Calculated properties

a 6-atom In cluster on Pt(111), lowest form found, unreacted with the surface | r2SCAN+rVV10 (remark: this method missed its lab check; a larger cell may hold a lower, longer shape; the program warned about an electronic state) | island binding energy per atom with respect to well-separated adatoms (> 0 if bound): -0.13 eV | detachment energy of one atom to an isolated adatom: -0.20 eV | mean adsorption energy per atom relative to free atoms (positive = exothermic): 4.05 eV | reaction energy for dissociation into adsorbed fragments of 4 and 2 atoms: -0.26 eV | reaction energy for dissociation into adsorbed fragments of 3 and 3 atoms: -0.32 eV
2H-AlN, Fe dopant on an Al site (Fe<sub>Al</sub>), charge -1, spin 2, about Cs symmetry, nucleus: Al with 4 N at 1.84 to 1.91 Å, 3.1 Å from the atom with the most spin, mean of 2 alike | DD-PBE0 on HSE06 geometries (remark: the isotropic part lacks core polarization) | isotropic component of the aluminum-27 hyperfine interaction: 3.15 MHz | ²⁷Al dipolar hyperfine coupling b (A<sub>∥</sub> = a<sub>iso</sub> + 2b): 0.64 MHz
Si–H hydrolysis step for Si(SiH<sub>3</sub>)<sub>2</sub>F-H in water, facilitated by NH<sub>3</sub> (silicon cluster model), 3 additional explicit H₂O, etchant at 1 mol L⁻¹, associative reaction path | ωB97M-V/C-PCM//B3LYP-D4 (remark: this method missed its lab check) | ΔG(separated reactants → reactant complex) at 25 °C: 22.1 kJ mol⁻¹ | G(TS1) − G(separated reactants) for Si–O bond formation with H transfer at 25 °C: 28.8 kJ mol⁻¹ | G<sub>rel</sub> of the intermediate (adduct, 25 °C, separated reactants as reference): 20.2 kJ mol⁻¹ | free energy of the second transition state (Si–H bond breaking and hydrogen transfer) with respect to the isolated reactants at 25 °C: 57.8 kJ mol⁻¹ | ΔG(separated reactants → product complex) at 25 °C: -61.3 kJ mol⁻¹
diffusion of the pair of substitutional Mg and a vacancy on Ni sites along the (110) twin boundary in MnP-type NiSi | r2SCAN meta-GGA (remark: not checked against measurements; the defect's lowest form includes an antisite, and might come apart; a path might leave an antisite behind) | migration energy along [001]: 2.26 eV | migration energy along [1-10]: 2.26 eV | migration barrier along the easiest direction, referenced to bulk: -0.13 eV | migration barrier in the easiest direction minus the bulk's, plus the segregation energy: -1.75 eV
C-type La<sub>2</sub>O<sub>3</sub>, Cl dopant on an O site (Cl<sub>O</sub>), chemical potentials referenced to the elemental phases | rev-vdW-DF2 with HSE06 band edges (remark: not converged with the cell's size; not checked against measurements) | E<sub>form</sub> (E<sub>F</sub> at midgap): 1.78 eV | stable charge state q at midgap E<sub>F</sub>: 1 e
In-Ga-Zn oxide (amorphous, 3:1:1 metal atomic ratio), Ga atom (bonded to 4 O; to 5 O without the defect; 3.86 Å from the defect) at an O vacancy holding two H (charge 0; as two H on metals; the missing O was bonded to 2 In and 1 Ga; nearest metals In at 1.8 Å, Ga at 2.0 Å, In at 2.9 Å, Zn at 3.1 Å and In at 3.3 Å) | r2SCAN meta-GGA (remark: such values missed their lab check; a learned potential made the glass; includes a lasting rearrangement of the glass) | C_Q (e²qQ/h) of ⁷¹Ga: -28.2 MHz | EFG tensor asymmetry: 0.50
reaction in which H<sub>3</sub>PO<sub>4</sub> cleaves the Ge–N bond of GeF<sub>3</sub>-NHGe(OH)<sub>3</sub>, a model fragment of an oxidised germanium nitride surface, in an aqueous medium, 3 additional explicit H₂O, etchant at 1 mol L⁻¹, associative reaction path | r2SCAN-D4/SMD//B3LYP-D4 (remark: this method missed its lab check; in ωB97M-V/SMD it lies below a neighboring minimum, so is no barrier from that side) | Gibbs energy of the third activated complex (Ge-O bond forming) minus the summed Gibbs energies of the individual reactants at 25 °C: -24.5 kJ mol⁻¹
gaseous AlMe2(NC4H8), name: dimethyl(pyrrolidino)aluminium | CCSD(T)//ωB97X-D3(BJ) (remark: not checked against measurements; the ion is at best metastable) | electron affinity (adiabatic): -0.14 eV | vertical detachment energy of the anion: 0.53 eV
pristine (-111) facet of m-ZrO<sub>2</sub>, Cl atom (in Cl3Si; bonded to Si, and to Zr of the surface; Cl-Si 2.13 Å, Cl-surface Zr 3.11 Å) of the adsorbed product of the step SiCl3* → SiCl2* + Cl* (earlier: Si2Cl6 dissociates at its bond to SiCl3; SiCl3 = trichlorosilyl), surface coverage 0.75 nm⁻² | PBEsol ΔSCF on r2SCAN+rVV10 geometries (remark: not checked against measurements; the product may have lower forms) | Cl 2p3/2 binding energy shift relative to Cl bonded to Si in gas-phase Si<sub>2</sub>Cl<sub>6</sub>: -2.63 eV
amorphous In-Ga oxide (In:Ga = 1:2), O atom (bonded to 2 In and 2 Ga; 3.28 Å from the defect) at interstitial H (charge +1; as a hydroxyl; nearest metals Ga at 2.5 Å, In at 2.6 Å, Ga at 2.7 Å, Ga at 2.8 Å and In at 3.2 Å) | LAK on r2SCAN geometries (remark: such values missed their lab check; a learned potential made the glass) | ¹⁷O quadrupolar coupling constant C_Q: 3.04 MHz
pristine (110) facet of rutile-type TiO<sub>2</sub>, N atom (in H3N2; bonded to H and N, and to Ti of the surface; accepting an H bond from O) of the adsorbed product of the step N2H4 → NHNH2* + H* (N2H4 dissociates at a bond to H), surface coverage 0.87 nm⁻² | PBEsol ΔSCF on r2SCAN+rVV10 geometries (remark: not checked against measurements; the product may have lower forms) | N 1s binding energy shift relative to N bonded to 2 H and N in gas-phase N<sub>2</sub>H<sub>4</sub>: -1.64 eV
clean (110)-oriented tungsten surface, one impact of a neutral 50 eV Ar atom, incidence angle 55° from the surface normal, impact parameters 1.26 and 1.01 Å to two top-layer W atoms, slab at 0 K, depth measured from the topmost host atom, positive inward | r2SCAN molecular dynamics (remark: one trajectory, not a mean) | kinetic energy carried by the projectile 26.1 fs into the trajectory: 47.55 eV | kinetic energy carried by the projectile 30.4 fs into the trajectory: 43.57 eV | kinetic energy carried by the projectile 40.1 fs into the trajectory: 36.42 eV | kinetic energy carried by the projectile 46.3 fs into the trajectory: 26.65 eV | kinetic energy carried by the projectile 50.8 fs into the trajectory: 32.64 eV | kinetic energy carried by the projectile 65.3 fs into the trajectory: 38.79 eV
zinc-blende GaAs, vacancy–C complex (V<sub>As</sub>–C<sub>As</sub>), charge -1, spin 1/2, about C1 symmetry, nucleus: Ga with 3 As at 2.48 to 2.49 Å, with the most spin | DD-PBE0 on HSE06 geometries (remark: this charge is never the stable one; the isotropic part lacks core polarization) | ⁶⁹Ga isotropic hyperfine coupling: 1821 MHz | ⁶⁹Ga anisotropic hyperfine parameter b (A∥ = a + 2b): 62.3 MHz
bare β-Ga<sub>2</sub>O<sub>3</sub>(010), ordered monolayer of the carboxylic acid C13H26O2 (R-COOH → RCOO* + H*, R = dodecyl, H* on a surface anion), surface density 1.46 molecules per nm², 1 in each cell | rev-vdW-DF2 (remark: not checked against measurements; the uncoated surface has a lower, rebuilt form) | average reaction energy per adsorbate (uncoated surface and gas as reference, negative = favourable): -4.02 eV | energy change per unit area on reaction of the gas with the uncoated surface (negative if energy is released): -5.9 eV/nm²
NbC in #225, interstitial N (N<sub>i</sub>), competing low-energy geometry, N_C plus the kicked-out C in an off-lattice position, N coordination: 6 Nb + 1 C, d(N–nearest ideal C site) = 0.21 Å | RPBE on rescaled r2SCAN geometries (remark: not checked against measurements) | E − E<sub>ref</sub> (no ZPE, ref. = most stable site in r2SCAN, with N adjacent to 1 C): 0.03 eV
bare (111)-oriented copper surface, surface Cu atom (bonded to 9 Cu, and to Cl of the adsorbate; level with the adsorbate-free surface's top heavy atom; one of 9 alike) beside reacted BiCl3 (split into Bi (on Cu) and 3 × Cl (on Cu)), surface coverage 1.14 nm⁻² | RPBE ΔSCF on r2SCAN+rVV10 geometries (remark: its lab check passed, but had no case like this; other products may be lower) | Cu 2p3/2 binding energy (referenced to the Fermi level, calibrated to one measured line): 932.64 eV | Cu 2p3/2 CLS relative to the substrate component: -0.17 eV
Si-O bond breaking by HF<sub>2</sub>⁻(aq) in SiO<sub>2</sub> modeled as a Si(OH)<sub>2</sub>F-OSiH<sub>3</sub> cluster, 4 additional explicit H₂O, etchant at 1 mol L⁻¹, associative reaction path | PBE0-D3(BJ)/SMD//B3LYP-D4 (remark: this method missed its lab check) | effective activation Gibbs energy at 25 °C (maximum rise above the lowest preceding minimum, reactants included): 35.3 kJ mol⁻¹ | log10 of the pseudo-first-order Eyring rate constant per bond in s⁻¹ at 25 °C and 1 mol/L etchant: 6.6
CH<sub>3</sub>CH<sub>2</sub>I* dissociation to CH<sub>2</sub>CH<sub>2</sub>I* + H* on CH<sub>2</sub>CHCHCH<sub>2</sub>/Ru(0001) with 2.0 CH<sub>2</sub>CHCHCH<sub>2</sub> species/nm², lateral cell area: 1.02 nm² | r2SCAN+rVV10//rev-vdW-DF2 (remark: the same calculation in rev-vdW-DF2 missed its lab check on clean surfaces' barriers; an adsorbed state may be short-lived; the saddle is mainly another motion than the bond's breaking; further bonds break past the saddle; the top lies below the separated reactants or products) | reverse activation barrier from the separately adsorbed products: -0.03 eV
amorphous phase of InGaZnO<sub>4</sub> (3 K/ps quench), 11 O atoms (those within 4 Å of the defect) at an O vacancy holding one H (charge +1; as H on metal; the missing O was bonded to 1 In, 1 Ga and 1 Zn; nearest metals Ga at 1.9 Å, Zn at 1.9 Å, In at 2.2 Å, Ga at 3.5 Å and Ga at 3.5 Å) | r2SCAN meta-GGA (remark: not checked against measurements; a learned potential made the glass; without the cell's charged background, about 0.2 eV higher per unit of positive charge) | mean O 1s ΔBE (initial state, same atoms, defective minus defect-free): 0.15 eV
hexagonal GaN, vacancy–Mn complex (V<sub>N</sub>–Mn<sub>Ga</sub>), global-minimum configuration found for each charge state | HSE06 hybrid DFT (remark: not checked against measurements) | relaxation volume ΔV<sub>rel</sub> of the +1 charge state, Fermi energy at the valence band edge: -0.7 Å3 | relaxation volume in charge state +1 with the Fermi level at the conduction band minimum: 5.4 Å3 | sensitivity of the defect formation energy to biaxial tensile strain in the (001) plane, charge state +1, electron chemical potential at the VBM: -85 meV/% | lowest slope of formation energy vs. tensile strain among defect orientations, uniaxial stress along [100], charge +1, Fermi level at the valence band maximum: -36 meV/% | max. dE_f/dε over orientations (uniaxial stress ∥ [100], tensile ε > 0, q = +1, E<sub>F</sub> = E<sub>VBM</sub>): -25 meV/%
SiO<sub>2</sub>-on-Si<sub>3</sub>N<sub>4</sub> structure, O atom (bonded to 2 Si at 1.63 to 1.70 Å with an angle of 132°; 1.6 Å from the defect's centre; 0.7 Å into the amorphous Si3N4 from the interface) at a regular Si atom (as a self-trapping site) (charge -2; 1.0 Å into the amorphous Si3N4 from the interface) in a stack | r2SCAN ΔSCF on HSE06 geometries (remark: atoms' shifts narrowly missed their lab check; one small model of the interface; a lower structure may be missing) | O 1s core-level shift relative to the same atom in the defect-free structure: -1.87 eV
H interstitial in amorphous In-Ga-Sn-O (In:Ga:Sn = 4:1:1), site-averaged | HISS (remark: a learned potential made the glass; not checked against measurements; leaves out levels buried in the valence band, so may be too shallow; some of its traps are shallow in r2SCAN, and may ionise in a larger cell) | filled KS level relative to the conduction band edge, charge state -1, as a hydroxyl next to two trapped electrons: -1.15 eV
3C-SiC in F-43m, interstitial P, charge +1, no free-carrier scattering, 1e20 defects/cm³ | HSE06 (partly with r2SCAN force constants) + T-matrix and Boltzmann transport (remark: the same calculation in r2SCAN missed its lab check on dopants that give free carriers; the defect's scattering is probably a little low; from a small supercell, whose images affect the defect strongly) | mean phonon relaxation rate due to defect scattering at 2 THz: 0.83 ns⁻¹ | mean phonon relaxation rate due to defect scattering at 3 THz: 6.0 ns⁻¹ | mean phonon relaxation rate due to defect scattering at 4 THz: 38 ns⁻¹ | mean phonon relaxation rate due to defect scattering at 6 THz: 300 ns⁻¹ | mean phonon relaxation rate due to defect scattering at 8 THz: 230 ns⁻¹ | mean phonon relaxation rate due to defect scattering at 12 THz: 140 ns⁻¹
Zr substituting for Al at the Σ5 (210)[001] symmetric tilt grain boundary in CsCl-type NiAl, 0 K tensile test normal to the grain boundary with no lateral cell relaxation, one Zr atom for every 0.37 nm² of boundary, 88-site bicrystal model measuring 5.7 Å in its narrowest direction with a boundary every 14 Å | DFT (PBEsol) (remark: not checked against measurements; usually a few % past an instability) | ideal tensile strength σ<sub>max</sub> (peak normal stress): 19.6 GPa